DFT results

Within PET-OMat-S (machine-learned potential), triclinic SiGeN2O (P1) (remark: without LO-TO splitting) is found to have a highest phonon wavenumber at q = 0 (without LO–TO splitting) of 917 cm⁻¹.